At the r2SCAN level, Ge5Te6 (P-31c) shows an elastic shear modulus of 16 GPa and a modulus of elasticity of 39 GPa. At the HSE06 level, orthorhombic CaTiO3 (Pnma) shows a maximum directional lattice thermal conductivity κ_lat at T = 300 K with the HSE06 hybrid functional of 3.19 W m-1 K-1. At the HSE06 level, InLiO4Si (Pnma) shows a computed minimum vertical gap between the valence and conduction bands of 5.10 eV. At the isotropic Eliashberg theory in PBEsol level, Cu2ZnZr (Fm-3m) shows a superconducting transition temperature from isotropic Eliashberg theory of 0.0 K. According to r2SCAN, K4O5Re (I4) has a mean atomic volume of 17.6 Å³/atom. At the r2SCAN level, the (111) surface of PtIn6Ga2O8 (Fm-3m) shows a surface energy σ of 0.67 J/m². According to r2SCAN+rVV10, KPrTe2 (R-3m) has a volumetric mass density of 4.83 g cm⁻³ and a signed distance to the hull of all other phases (positive above) of -127 meV atom⁻¹. According to r2SCAN+rVV10, ordered Hg0.5Zn0.5Te0.25Se0.75 (C2) has a magnetization M of 0.00 Bohr magnetons per atom. At the r2SCAN level, N8Sc3Ti5 (R-3m) shows a lowest principal value of ρe-ph at 300 K from r2SCAN with any correction for spin-orbit interaction of 24.09 uOhm cm. According to r2SCAN+rVV10, InLaO(001) surface (P4/nmm) has a surface energy σ of 1.06 J/m². At the r2SCAN+rVV10 level, AuBe2Ru (Fm-3m) shows a formation enthalpy of -0.26 eV per atom. According to r2SCAN, V3W (Fm-3m) has a magnetization M of 0.00 Bohr magnetons per atom. According to r2SCAN, harmonic, Pd20Te7 (R-3) has a one-dimensional root-mean-square displacement of tellurium at 298 K from r2SCAN of 0.0979 Å. According to r2SCAN+DMFT at 600 K with no U on the anions, paramagnetic, from the conductivity under 0.5 eV, HfN6Ti5 (C2/m) has a plasma energy from the DMFT conductivity integrated up to 0.5 eV of 6.99 eV. At the r2SCAN level, Ga3GeRhY (I4/mmm) shows an elastic shear modulus of 44 GPa and a modulus of elasticity of 114 GPa. According to r2SCANh, Ga2SiTe (I-42d) has a mean atomic volume of 25.7 Å³/atom. At the HSE06, on the structure from r2SCAN+U, of the electrons alone, at long wavelengths level, As2Fe2H2HgO10 (P21/c) shows a HSE06 refractive index of 1.942 and an optical birefringence from the HSE06 hybrid functional of 0.059. According to r2SCAN+rVV10, HgMg2S3 (Fdd2) has a magnetization M of 0.00 Bohr magnetons per atom. According to r2SCAN+rVV10, In3Te (R-3m) has a mean atomic volume of 28.8 Å³/atom. At the perturbation theory (r2SCAN) level, SrTe2 (I4/mcm) shows an optical dielectric constant (AMSET input) of 8.2. According to r2SCAN+rVV10, the (100) surface of Sc3AuO (I4/mcm) has a work function φ of 2.75 eV. According to r2SCAN, Sc6ZnTe2 (P-62m) has a bulk modulus of 74 GPa. According to derived from AMSET without the carriers' screening of phonons (r2SCAN's bands fitted to HSE06's, with spin-orbit coupling), and from the phonons' Boltzmann equation (r2SCAN+rVV10), Cd4Se3S (Pmn21) has a peak p-type ZT at 600 K with the lattice thermal conductivity scaled from 300 K of 0.182. According to r2SCAN, strontium disulfide (SrS2) (I4/mcm) has a lattice thermal conductivity along the most conductive direction at 300 K (BTE, r2SCAN) of 4.83 W m-1 K-1.